First-principles data

We ran HSE06@PBE on monoclinic silver(I) carbonate (+3% biaxial strain in the (100) plane) and found that its calculated direct band gap is 2.533 eV.

When a 2D sheet of GeSb2SeTe3 (+3.6% uniaxial strain in its plane, at right angles to a shortest lattice vector, other dimensions held) is calculated with DFT-PBEsol (remark: doubtful), the EA is 5.4 eV.

We ran DFT (LDA) on Ti3Cr3S (titanium chromium sulfide) [Cm] (+2.4% biaxial strain in the (010) plane) and found that its V/N is 14 Å³/atom.

We ran DFT (LDA) on B2 TiZn [Pm-3m] and found that its incompressibility is 140 GPa.

When a 2D sheet of yttrium(III) chloride is calculated with PBE0@PBE, the calculated direct band gap is 7.538 eV.

We ran PET-OMat-S (machine-learned potential) on Cs2AgCrCl6 (cesium silver chromium chloride) [P-3m1] and found that its incompressibility is 9 GPa.

When Hg6S4SeTe [P3m1] is calculated with DFT-PBEsol, the incompressibility is 54 GPa.

When Sc2Nb2AuAg [P-1] (C2/m order) is calculated with optB86b-vdW (remark: doubtful: it includes the strain energy of another functional's geometry), the total energy with respect to the Cm-ordered phase is 1.416 meV/atom.